Computed values

Calculations on Pt3HfSe6Te2 in P3m1 with DFT (LDA) yield a DOS within ~0.4 eV of EF of 0.310 states/eV per atom. Calculations on Cu2SnSiP4 in Fmm2 with DFT-PBEsol yield a DOS within ~0.4 eV of EF of 0.381 states/eV per atom and an energy difference ΔE with respect to the I-4 ordered configuration of -5.817 meV per atom. With DFT (LDA), we obtain for PtVSe3Te in C2/m a DOS within ~0.4 eV of EF of 0.624 states/eV per atom, a spin polarization ratio near the Fermi energy of 41.26 % and a maximum local spin moment of 1.222 Bohr magnetons. Calculations on NiCr2SrF8 in Cmmm with DFT-r2SCAN yield a DOS within ~0.4 eV of EF of 0.259 states/eV per atom, a spin polarization ratio near the Fermi energy of 9.62 % and a maximum local spin moment of 3.547 Bohr magnetons. With TASK, we obtain for Sr3W2N6 in I4/mmm a DOS within ~0.4 eV of EF of 0.075 states/eV per atom. Calculations on ordered Sn0.75Si0.75Ge0.5C in P3m1 with DFT (LDA) yield a DOS within ~0.4 eV of EF of 0.139 states/eV per atom. With HSEsol, we obtain for Ti6C3S2 in C2/m (+1% biaxial strain in the (100) plane) a DOS within ~0.4 eV of EF of 0.354 states/eV per atom, a strain energy per atom of 2.434 meV per atom and an average of the two in-plane principal stresses (tension taken as positive) of 3.060 GPa. Calculations on SnIn3Ag12 in P4/mmm with vdW-DF yield a DOS within ~0.4 eV of EF of 0.320 states/eV per atom. With DFT-r2SCAN, we obtain for Zr2WTi2C5 in R-3m (R-3m order with 0% unlike pairs) a DOS within ~0.4 eV of EF of 0.223 states/eV per atom. With r²SCAN+D3(BJ), we obtain for Ag2AsF8 in C2/m (constrained to the Ag2SbF8 lattice) a DOS within ~0.4 eV of EF of 0.261 states/eV per atom. Calculations on Sn2Pt5Ag5 in Pmmm with rSCAN yield a DOS within ~0.4 eV of EF of 0.434 states/eV per atom. With r²SCAN+rVV10, we obtain for Al4CoNb2 in Cm (non-spin-polarized) a DOS within ~0.4 eV of EF of 0.557 states/eV per atom. Calculations on FeCo3Pt4Ni6 in Pm with DFT-r2SCAN yield a DOS within ~0.4 eV of EF of 0.934 states/eV per atom, a spin polarization ratio near the Fermi energy of -67.06 % and a maximum local spin moment of 3.203 Bohr magnetons. Calculations on Sn3Pb3C4Ge2 in Pmm2 (-1% uniaxial strain along [100]) with DFT-PBEsol yield a DOS within ~0.4 eV of EF of 0.189 states/eV per atom, a strain energy per atom of 0.888 meV per atom and a σ (uniaxial, tension positive) of -1.172 GPa. Calculations on Cu2C3S3 in P-1 with DFT (LDA) yield a DOS within ~0.4 eV of EF of 0.247 states/eV per atom. Calculations on C20H20AsF6O4S12 in P-1 (at 3 GPa) with HSE06+D3(BJ) yield a DOS within ~0.4 eV of EF of 0.053 states/eV per atom. Calculations on MoLuO4 in I4_1/amd with PBEsol+U yield a DOS within ~0.4 eV of EF of 0.519 states/eV per atom, a spin polarization ratio near the Fermi energy of 62.42 % and a maximum local spin moment of 0.663 Bohr magnetons. With DFT-r2SCAN, we obtain for ScHf3Ge4Sb4 in Amm2 a DOS within ~0.4 eV of EF of 0.396 states/eV per atom and an energy difference ΔE with respect to the I4mm ordered configuration of 1.686 meV per atom. With HSE12s, we obtain for FeCoMn in Pnma a DOS within ~0.4 eV of EF of 0.590 states/eV per atom. With HSE06+D3(BJ), we obtain for Zr2WNbS8 in P3m1 (P = 0.5 GPa) a DOS within ~0.4 eV of EF of 0.223 states/eV per atom. With DFT-r2SCAN, we obtain for Zn3CoTi8 in P4/mmm (under +3% shear between [110] and [001]) a DOS within ~0.4 eV of EF of 0.755 states/eV per atom, a spin polarization ratio near the Fermi energy of 1.71 %, a maximum local spin moment of 1.213 Bohr magnetons, a strain energy per atom of 4.986 meV per atom and a τ_shear of 3.357 GPa. With DFT-PBEsol, we obtain for ordered Rh3Al2.5Ga1.5 in Pm a DOS within ~0.4 eV of EF of 0.424 states/eV per atom. Calculations on Co2Ir2CuRu2 in Pm (on the lattice of Co2Ni2CuRu2) with DFT-r2SCAN yield a DOS within ~0.4 eV of EF of 0.909 states/eV per atom, a spin polarization ratio near the Fermi energy of -16.44 % and a maximum local spin moment of 1.998 Bohr magnetons. With vdW-DF2, we obtain for Pb8AgCuAu2Ni4 in C2/m a DOS within ~0.4 eV of EF of 0.574 states/eV per atom.